## Ca5MgGe2O2 [Imm2]
HSE06 results
remark: doubtful: the cell and its end members may not have kept one structure
formation energy referenced to the Imma phases of Ca3GeO and Mg3GeO: 16.68 meV/atom

## HIrSSe [R3m]
PBEsol results
second-order elastic constant C13: 20.41 GPa
second-order elastic constant C33: 53.90 GPa
second-order elastic constant C44: 3.38 GPa
νH: 0.342

## CaIn2TiO6 [R3]
PBEsol results
lowest zone-center optical phonon frequency (negative if imaginary): 123.5 cm^-1
average electronic part of the relative permittivity: 5.062
mean long-wavelength refractive index: 2.250
extraordinary minus ordinary refractive index: -0.089

## TiRu2Ge [P4/mmm]
PET-OMAD-S (machine-learned potential) results
bulk modulus: 222 GPa

## NbPb2CGe2 [I-4m2]
HSE06 results
E_f: 0.98 eV atom⁻¹

## SrInClBr2 [P21/m], -2.4% biaxial strain in the (001) plane
HSE12s results
computed Eg: 3.46 eV

## AlAu3 [Pm-3m]
vdW-DF-cx results
E_f: -0.20 eV atom⁻¹

## ordered PbSi1.5Ge2.5 [R3m]
PBEsol results
lowest zone-center optical phonon frequency (negative if imaginary): 24.07 cm^-1

## Au3Ag2Sn [R32], in the unit cell of Au3In2Sn
r2SCAN results
D(E) averaged from about 0.2 eV below to about 0.2 eV above EF: 0.343 states/eV per atom
direction-averaged Drude plasma frequency: 4.870 eV
ħω_p,ab: 4.795 eV
unscreened plasma frequency along c: 5.016 eV
ρ0λ averaged over transport directions: 17.59 10⁻¹⁶ Ω m²
basal-plane ρλ: 18.91 10⁻¹⁶ Ω m²

## Tl2WO4 (thallium tungstate) [I-42m]
HSE06 results
E_f: -1.57 eV atom⁻¹
measured: Tl2WO4 (phase not stated): formation enthalpy -1159 kJ/mol (298 K)

## Mg3Rh2PtIn3 [P-62m]
PBEsol results
second-order elastic constant C33: 124.5 GPa
second-order elastic constant C44: 47.52 GPa
νH: 0.320
vL (polycrystal): 4.358 km/s
S-wave velocity of the polycrystalline material: 2.243 km/s
Debye temperature derived from elastic moduli: 288.6 K

## NaH4WNS4 [I-4]
rVV10 results
mean atomic volume: 18.4 Å3/atom